Calculated properties

With r²SCAN, we obtain for MgHfVN3 in C2/m a mean atomic volume of 10.3 A^3/atom.
Calculations on WZrTe4 in P-1 with r2SCAN+rVV10 yield a mean atomic volume of 29.2 A^3/atom.
Calculations on Hg3Pt in Cmmm with r²SCAN yield a mean atomic volume of 23.4 A^3/atom.
Calculations on BaTcO3 in Pm-3m with r²SCAN yield a mean atomic volume of 13.2 A^3/atom.